Calculated properties

r²SCAN, averaged at 300 K run on romarchite (tin(II) oxide) finished: average effective mass of holes = 1.36 m0
r²SCAN+rVV10, averaged at 300 K run on Tl5S2I (space group I4/mcm) finished: average effective mass of holes = 0.43 m0
r²SCAN, averaged at 300 K run on SrMn₂N₂ (space group I4/mmm) finished: average effective mass of holes = 1.20 m0
r²SCAN, averaged at 300 K run on mercuric tungstate (HgWO₄) (space group C2/c) finished: average effective mass of holes = 1.33 m0
a calculation of effective masses (r²SCAN on HSE06's structure, without spin-orbit coupling) run on YGeSbO₆ (space group Cm) finished: average effective mass of holes = 3.12 m0, DOS effective mass of electrons mde = 0.42 m0, lightest principal electron mass = 0.36 m0, largest principal value of the conduction-band effective mass tensor = 0.51 m0, vertical energy gap from the conduction band edge to the next band up = 2.37 eV, hole DOS mass = 6.40 m0
r²SCAN+D4, averaged at 300 K run on aurous bromide (AuBr) (space group P4₂/ncm) finished: average effective mass of holes = 0.76 m0
r²SCAN, averaged at 300 K run on tripotassium orthovanadate (K₃VO₄) (space group Pmn2₁) finished: average effective mass of holes = 23.44 m0
a calculation of effective masses (r²SCAN on HSE06's structure, without spin-orbit coupling) run on BiSnSbO6 (space group P312) finished: average effective mass of holes = 0.67 m0, DOS effective mass of electrons mde = 0.46 m0, lightest principal electron mass = 0.39 m0, largest principal value of the conduction-band effective mass tensor = 0.70 m0, vertical energy gap from the conduction band edge to the next band up = 2.05 eV, hole DOS mass = 1.04 m0
a calculation of effective masses (r²SCAN on HSE06's structure, without spin-orbit coupling) run on Ca2BiAlO6 (space group R-3) finished: average effective mass of holes = 2.14 m0, DOS effective mass of electrons mde = 0.64 m0, lightest principal electron mass = 0.53 m0, largest principal value of the conduction-band effective mass tensor = 0.75 m0, vertical energy gap from the conduction band edge to the next band up = 3.85 eV, hole DOS mass = 5.11 m0
r²SCAN, averaged at 300 K run on CaPbBr₄ (space group P2₁2₁2) finished: average effective mass of holes = 1.28 m0
r²SCAN, averaged at 300 K run on TaNbSe2Cl2 (space group P3m1) finished: average effective mass of holes = 1.16 m0
a calculation of effective masses (r²SCAN on HSE06's structure, without spin-orbit coupling) run on octalithium plumbate (Li₈PbO₆) (space group R3̄) finished: average effective mass of holes = 2.62 m0, DOS effective mass of electrons mde = 0.73 m0, lightest principal electron mass = 0.67 m0, largest principal value of the conduction-band effective mass tensor = 0.81 m0, vertical energy gap from the conduction band edge to the next band up = 4.70 eV, hole DOS mass = 10.28 m0